2H delafossite YCuO2
functional: r2SCAN+rVV10
incompressibility: 131 GPa

Al3S4 in Fd-3m, #227
functional: r2SCAN
modulus of rigidity (G): 27 GPa
Young modulus: 74 GPa